Computed values

When Lu$_2$H$_2$ClI$_3$ (P3m1, trigonal) is calculated with LDA, the volume per atom is 22.0 A^3/atom.
We ran r²SCAN on BeCdSe$_2$ (Cm, monoclinic) (biaxially strained by -2.25% in the (010) plane, cell otherwise fixed) and found that its ε(0) is 9.1.
When BaTa$_2$O$_6$ (P-31m, trigonal) ((0001) in-plane biaxial strain of +0.8%) is calculated with PET-OMat-S (machine-learned potential), the volume per atom is 16.3 A^3/atom.
We ran PET-MAD-S 1.6 (machine-learned potential) on Ca$_4$Zn$_2$SbAsBi$_2$ (Cm, monoclinic) and found that its volume per atom is 27.5 A^3/atom.